Task: estimate the rev-vdW-DF2 result for the reaction CO2* → CO* + O* on Mo(110) precovered with 5.3 C per nm² (1.12 nm² cell) (remark: this method missed its lab check on clean surfaces' barriers; the layer has a lower arrangement that the search missed; the surface itself rearranges; any barrier to entering the layer is left out).
Answer: energy of the transition state relative to the gas-phase reactant -1.64 eV

Task: estimate the r2SCAN+rVV10//rev-vdW-DF2 result for the surface reaction NH3* → NH2* + H* on the (111) face of iridium at an initial methylcyclopentadienyl (MeCp) coverage of 1.9 nm⁻² (in-plane cell area 1.61 nm²) (remark: the same calculation in rev-vdW-DF2 missed its lab check on clean surfaces' barriers; any barrier to entering the layer is left out).
Answer: energy of the transition state relative to the gas-phase reactant 0.13 eV

Q: What does optB88-vdW//rev-vdW-DF2 give for the reaction AlH3(N(CH3)3)* → AlH2(N(CH3)3)* + H* on Al-terminated RuAl(100) precovered with 22.3 Ru per nm² (in-plane cell area 1.07 nm²) (remark: the same calculation in rev-vdW-DF2 missed its lab check on clean surfaces' barriers; the layer is metastable)?
A: The energy of the transition state relative to the gas-phase reactant is -5.37 eV and the energy of the transition state less that on the clean surface, both relative to the gas is -4.16 eV.

Task: estimate the optB88-vdW//rev-vdW-DF2 result for C2H2(ads) → 2 CH(ads) on Rh(111) with 4.0 preadsorbed I atoms per nm² (in-plane cell area 1.01 nm²) (remark: the same calculation in rev-vdW-DF2 missed its lab check on clean surfaces' barriers; any barrier to entering the layer is left out; only an estimate, as no saddle converged).
Answer: energy of the transition state relative to the gas-phase reactant -1.57 eV

Q: What does r2SCAN+rVV10//rev-vdW-DF2 give for the reaction Al(N(CH3)2)3* → Al(N(CH3)2)2* + N(CH3)2* on Al/Rh-terminated RhAl(110) precovered with 12.4 F per nm² (in-plane cell area 1.77 nm²) (remark: the same calculation in rev-vdW-DF2 missed its lab check on clean surfaces' barriers; the layer has a lower arrangement that the search missed; the surface itself rearranges; the layer rearranges into a lower form than its reference; may include a further rebuilding of the surface)?
A: The energy of the transition state relative to the gas-phase reactant is -2.58 eV.

Task: estimate the RPBE//rev-vdW-DF2 result for the reaction HCl* → Cl* + H* on Si-terminated CoSi2(111) precovered with 2.0 Co(Cp) per nm² (1.49 nm² cell) (remark: the barrier may be too low, as DFT didn't follow the whole path; any barrier to entering the layer is left out).
Answer: energy of the transition state relative to the gas-phase reactant 0.01 eV

Task: estimate the RPBE//rev-vdW-DF2 result for the reaction SiBr2Cl2* → SiBrCl2* + Br* on Si-terminated C54-TiSi2(111).
Answer: energy of the transition state relative to the gas-phase reactant 0.91 eV

Q: What does optB88-vdW//rev-vdW-DF2 give for the reaction Ru(EtCp)(dmpd)* → Ru(cyclo[C(CHCH3)CHCHCHCH])(dmpd)* + H* on Ru(0001) precovered with 5.0 O per nm² (1.59 nm² cell, dmpd: 2,4-dimethylpentadienyl) (remark: the same calculation in rev-vdW-DF2 missed its lab check on clean surfaces' barriers; the barrier may be too high, as the path starts above the reactants' lowest state; any barrier to entering the layer is left out)?
A: The energy of the transition state relative to the gas-phase reactant is -0.75 eV.